| Formula | Space group | System | Method | Remark | Shortest Bi–N separation, defect charge -2 [angstrom] | off-centre displacement of the Bi atom at charge -2 [angstrom] | Shortest Bi–N separation, defect charge -3 [angstrom] | off-centre displacement of the Bi atom at charge -3 [angstrom] |
|---|---|---|---|---|---|---|---|---|
| Si$_2$CN$_4$ | Aea2 | C-site Bi | HSE06 | this charge state isn't settled | 2.05 | 1.31 | 2.03 | 1.04 |